Crystal & Space group & Case & Functional & Electronic density of states near the Fermi level (within about 0.2 eV) [states/eV per atom] \\
\hline
Bi$_{2}$Au$_{2}$CaBa & P$\bar{3}$m1 & on the lattice of BaCaAu2Sb2 & r2SCAN & 0.077 \\